Simulation summary

formula, system, functional, remark, result
rutile SnO2, "Mn_{Sn} center, charge -1, spin 2, about C2h symmetry, nucleus: O with 1 Mn at 1.95 Å and 2 Sn at 2.07 to 2.08 Å, 1.95 Å from the atom with the most spin, mean of 2 alike", DD-PBE0 on HSE06 geometries, -, isotropic ¹⁷O hyperfine coupling a 2.20 MHz; axial ¹⁷O hyperfine coupling b (A∥ = a + 2b) 1.89 MHz; quadrupole coupling eQVzz/h of ¹⁷O 6.71 MHz; net spin on the atom (in its Voronoi cell) -0.008 electrons
one germanium atom adsorbed on a 1T-phase PtSe2 monolayer, -, transition-state theory on rev-vdW-DF2 with r2SCAN+rVV10's prefactor, the same calculation in r2SCAN+rVV10 missed its lab check on barriers, rate per path of hopping in the easiest direction (25 °C) 23 s⁻¹; rate per path of hopping in the easiest direction (100 °C) 4400 s⁻¹; rate per path of hopping in the easiest direction (250 °C) 1.8e+06 s⁻¹; rate per path of hopping in the easiest direction (400 °C) 5e+07 s⁻¹
hafnon (HfSiO4), "B_{Si}–Y_{Hf} center, charge -1, spin 1/2, about Cs symmetry, nucleus: Hf with 8 O at 2.10 to 2.26 Å, 4.19 Å from the atom with the most spin", DD-PBE0 on HSE06 geometries, -, net spin on the atom (in its Voronoi cell) 0.009 electrons
wurtzite AlN, "Zn_{Al}–Zr_{Al} center, charge -1, spin 1/2, about Cs symmetry, nucleus: Zn with 4 N at 1.99 to 2.06 Å, part of the defect, 2.87 Å from the atom with the most spin", PBEsol on HSE06 geometries, "the sign means little, as η is near 1", quadrupole coupling eQVzz/h of ⁶⁷Zn -14.2 MHz